The reaction O-H* + IiPr → O* and (IiPr·H)* (IiPr = 1,3-diisopropylimidazol-2-ylidene) on OH-terminated amorphous Al$_2$O$_3$ (7.2 OH nm⁻²) (lateral cell area 2.22 nm², under 10 Pa of gas) was studied in transition-state theory on rev-vdW-DF2//r2SCAN+rVV10 (remark: this method missed its lab check on sticking probabilities; no saddle was found; one patch of a glass that a learned potential made; the path is probably at a poor site; the product can fall back, so it assumes a further step that takes 1 s; the slab has a lower form), where its common logarithm of the net per-site reaction rate in s⁻¹ at 150 °C, competition from other reactions ignored equals -2.1, its common logarithm of the net per-site reaction rate in s⁻¹ at 250 °C, competition from other reactions ignored equals -1.6, its common logarithm of the net per-site reaction rate in s⁻¹ at 350 °C, competition from other reactions ignored equals -1.5 and its common logarithm of the net per-site reaction rate in s⁻¹ at 450 °C, competition from other reactions ignored equals -3.0. Within transition-state theory on optB88-vdW//r2SCAN+rVV10, the reaction HfCl4 → HfCl3* + Cl* at a full inhibitor layer of pyridine (bound by pyridine → pyridine*; 2.5 per nm²) on bare Ru(0001) surface (lateral cell area 1.57 nm², under 10 Pa of gas) (remark: not checked against measurements; the inhibitors move aside, over an unknown barrier; the product can fall back, so it assumes a further step that takes 1 s; with estimated vibrations) is found to have a common logarithm of the net per-site reaction rate in s⁻¹ at 150 °C, competition from other reactions ignored of 4.2, a common logarithm of the net per-site reaction rate in s⁻¹ at 250 °C, competition from other reactions ignored of 3.9 and a common logarithm of the net per-site reaction rate in s⁻¹ at 350 °C, competition from other reactions ignored of 1.6.